Relaxed structures from a DFT study of the etch step *OH + *OH → *O + H2O(g) (H2O forming from OH and a neighbouring OH; once the site has reacted with 2 HCl) on bare tetragonal SrTiO3(001), TiO2-ended

They can include metastable forms and reference structures, such as a clean host or a free molecule. Learned potentials proposed many of the starting structures, and made any amorphous part.

A slab (Cl2O63Sr16Ti24), relaxed in r2SCAN+rVV10 with the first 40 atoms held:
105
Lattice="11.0046 0 0 0 11.0046 0 0 0 22.5" pbc="T T F"
O 1.368 1.44 6.019
O 4.113 1.425 6.011
O 6.871 1.44 6.019
O 9.615 1.425 6.011
O 1.376 4.192 6.007
O 4.133 4.176 6
O 6.878 4.192 6.007
O 9.636 4.176 6
O 1.368 6.943 6.019
O 4.113 6.928 6.011
O 6.871 6.943 6.019
O 9.615 6.928 6.011
O 1.376 9.694 6.007
O 4.133 9.679 6
O 6.878 9.694 6.007
O 9.636 9.679 6
Ti 2.747 2.672 6.094
Ti 8.249 2.672 6.094
Ti 5.495 5.42 6.092
Ti 10.997 5.42 6.092
Ti 2.747 8.175 6.094
Ti 8.249 8.175 6.094
Ti 5.495 10.922 6.092
Ti 10.997 10.922 6.092
Sr -0.001 2.709 7.84
Sr 5.502 2.709 7.84
Sr 2.739 5.46 7.839
Sr 8.241 5.46 7.839
Sr -0.001 8.211 7.84
Sr 5.502 8.211 7.84
Sr 2.739 10.963 7.839
Sr 8.241 10.963 7.839
O 5.492 0.015 7.94
O 10.994 0.015 7.94
O 2.755 2.787 7.94
O 8.258 2.787 7.94
O 5.492 5.518 7.94
O 10.994 5.518 7.94
O 2.755 8.29 7.94
O 8.258 8.29 7.94
O 1.444 1.324 9.817
O 6.953 6.829 9.807
O 6.947 1.328 9.868
O 4.211 1.472 9.907
O 9.687 1.477 9.887
Ti 8.252 2.673 9.875
O 1.303 4.094 9.894
O 6.804 4.087 9.888
O 9.561 4.221 9.913
Ti 0.001 5.439 9.874
Ti 5.5 5.444 9.882
O 1.446 6.827 9.863
O 4.198 6.976 9.889
O 9.698 6.98 9.893
Ti 2.739 8.192 9.883
Ti 8.244 8.186 9.879
O 1.305 9.569 9.907
O 6.806 9.584 9.89
O 4.052 9.725 9.929
Ti 5.483 10.949 9.884
Ti 2.734 2.667 9.986
O 4.065 4.228 10.004
O 9.554 9.719 10.007
Ti 0.009 10.955 9.989
O 5.536 0.034 11.842
O 8.213 2.77 11.832
Sr 8.294 5.44 11.85
O 0.001 5.558 11.835
O 5.618 5.639 11.849
O 2.723 8.227 11.84
O 0.102 0.15 11.872
O 2.608 2.651 11.878
Sr 5.519 2.704 11.9
Sr 10.988 2.736 11.85
Sr 2.741 5.479 11.889
Sr 0.01 8.214 11.904
O 8.124 8.158 11.855
Sr 5.469 8.253 11.89
Sr 2.749 10.97 11.905
Sr 8.232 10.97 11.896
O 4.185 4.193 13.639
O 9.568 9.583 13.648
O 4.031 1.413 13.686
O 9.677 1.42 13.663
Ti 8.28 2.652 13.675
O 1.353 4.095 13.665
O 9.639 4.161 13.732
Ti 0.018 5.393 13.674
Ti 5.639 5.528 13.675
O 4.074 6.909 13.749
Ti 8.226 8.123 13.681
Ti 2.741 8.161 13.687
O 1.353 9.745 13.684
O 4.122 9.667 13.729
Ti 5.494 10.916 13.688
O 6.88 1.453 13.789
O 6.892 4.215 13.755
O 1.335 6.924 13.794
O 9.559 6.888 13.753
O 6.861 9.698 13.759
Ti 2.995 2.921 13.929
O 6.8 6.961 13.948
Ti 10.84 10.772 13.923
Cl 0.022 0.157 16.125
Cl 2.622 2.755 16.133
